DFT results

DFT-r2SCAN run on BaNiPb2 (Cmcm, orthorhombic), -0.5% uniaxial strain along [100] finished: longest Ba bond length in the first coordination shell = 3.882 Å, average transverse strain = 0.126 %
GFN1-xTB (tight binding) run on W4S3Se5 (Pm, monoclinic), -1.6% biaxial strain in the (001) plane (remark: doubtful: it relaxed to a cell whose proportions differ from the given one's by over 8%) finished: directionally averaged hole effective mass (harmonic mean) = 0.834 m0, E(ε) − E(0) = 6.413 meV/atom, ⟨σ∥⟩ (tension positive) = -3.661 GPa
DFT-HSE06 run on Tl8Al (I4/mmm, tetragonal) finished: density of electronic states g(E) within roughly 0.2 eV on either side of the Fermi level = 0.424 states/eV per atom
DFT-HSE06 run on LaAgAuGa2 (P4/nmm, tetragonal) finished: cell volume per atom = 21.2 Å3/atom
DFT-r2SCAN run on GaScB2N4 (I-4m2, tetragonal) finished: cell volume per atom = 10.4 Å3/atom
PET-MAD-S 1.6 (machine-learned potential) run on LiVTe2 (P63/mmc) finished: ΔEf = -0.61 eV per atom
DFT-PBEsol run on AlB4N3As2 (R3m) finished: ΔEf = -0.26 eV per atom
DFT (LDA) run on GeIBr2 (C2/m), at 2 GPa finished: directionally averaged hole effective mass (harmonic mean) = 1.949 m0
HSE06+BSE run on delafossite AgAlO2 (R-3m), -0.75% uniaxial strain along [11-20] finished: median photon energy of the optical transitions = 5.324 eV
HISS run on D03-ordered Fe3Al, -2.4% uniaxial strain along [111] (remark: doubtful: the cells may be in different spin or electronic states, so their differences needn't come from the stated change) finished: magnetic moment per atom = 2.10 μB per atom; vs experiment: unstrained Fe3Al (Fm-3m): saturation moment per atom 1.3 μB
HSE06+D3(BJ) run on CH7N7O4 (Pc), +3.6% biaxial strain in the (001) plane finished: calculated minimum vertical band gap = 4.044 eV
revTPSS run on rock-salt YN (Fm-3m), -1% biaxial strain in the (111) plane finished: E(ε) − E(0) = 3.680 meV/atom, ⟨σ∥⟩ (tension positive) = -3.836 GPa